First-principles data

PRh2Y (#63) by DFT-r2SCAN => average Bader volume of Y 14.5 Å3, average Bader volume of Rh 19.2 Å3, average Bader volume of P 15.1 Å3
C14H9Fe2O7PS2 (#2) by r²SCAN+rVV10 => average Bader volume of Fe 9.6 Å3, average Bader volume of H 5.9 Å3, average Bader volume of C 11.0 Å3, average Bader volume of P 4.9 Å3, average Bader volume of O 19.6 Å3, average Bader volume of S 24.2 Å3
AgNiPtO4 (Imma) by r²SCAN+U => average Bader volume of Ag 18.4 Å3, average Bader volume of Ni 8.6 Å3, average Bader volume of Pt 13.0 Å3, average Bader volume of O 10.9 Å3
Mg4ScZr2 (#139) by DFT-r2SCAN => average Bader volume of Sc 18.4 Å3, average Bader volume of Mg 20.6 Å3, average Bader volume of Zr 29.1 Å3
O12Os3Rb2U (#5) by DFT-r2SCAN => average Bader volume of Rb 29.3 Å3, average Bader volume of U 14.3 Å3, average Bader volume of Os 10.4 Å3, average Bader volume of O 14.4 Å3
Cl6GeMgTl2 (#148) by r²SCAN+rVV10 => average Bader volume of Tl 31.1 Å3, average Bader volume of Mg 5.4 Å3, average Bader volume of Ge 15.4 Å3, average Bader volume of Cl 29.1 Å3
BiO6PdSb (#149) by DFT-r2SCAN => average Bader volume of Bi 17.8 Å3, average Bader volume of Pd 10.9 Å3, average Bader volume of Sb 9.1 Å3, average Bader volume of O 13.5 Å3
Ca2Cu9Sr (#166) by DFT-r2SCAN => average Bader volume of Sr 17.4 Å3, average Bader volume of Ca 13.6 Å3, average Bader volume of Cu 16.8 Å3
Cu2GeTeSe2 (Imm2) by DFT-r2SCAN => average Bader volume of Cu 15.6 Å3, average Bader volume of Ge 18.6 Å3, average Bader volume of Te 33.9 Å3, average Bader volume of Se 27.7 Å3
Cl5IrY4 (#12) by r²SCAN+rVV10 => average Bader volume of Y 16.1 Å3, average Bader volume of Ir 37.1 Å3, average Bader volume of Cl 33.0 Å3
Al2Ir2MgMnTi2 (#115) by DFT-r2SCAN => average Bader volume of Mg 5.2 Å3, average Bader volume of Ti 10.1 Å3, average Bader volume of Mn 13.2 Å3, average Bader volume of Ir 31.6 Å3, average Bader volume of Al 8.1 Å3
Fe7Ti5 (#164) by DFT-r2SCAN => average Bader volume of Ti 11.3 Å3, average Bader volume of Fe 15.3 Å3
O10Sn2Ti3 (#35) by DFT-r2SCAN => average Bader volume of Ti 6.9 Å3, average Bader volume of Sn 9.7 Å3, average Bader volume of O 12.6 Å3
PbIn2GaBr5 (Cmc21) by r²SCAN+rVV10 => average Bader volume of Pb 25.7 Å3, average Bader volume of In 31.2 Å3, average Bader volume of Ga 27.2 Å3, average Bader volume of Br 35.1 Å3
In5Sn (#12) by DFT-r2SCAN => average Bader volume of In 26.5 Å3, average Bader volume of Sn 29.3 Å3
rubidium calcium trichloride (#140) by r²SCAN+rVV10 => average Bader volume of Rb 29.6 Å3, average Bader volume of Ca 12.7 Å3, average Bader volume of Cl 34.9 Å3